Simulation summary

Pt2Cu3 [P42/m] | HSE06 | density of states within about 0.4 eV of the Fermi level 0.358 states/eV per atom